Ba2BeBi2 (space group #72) by r²SCAN+rVV10 -> formation energy -0.80 eV per atom
Ca3Ni5In (space group Imma) by PBE -> formation energy -0.21 eV per atom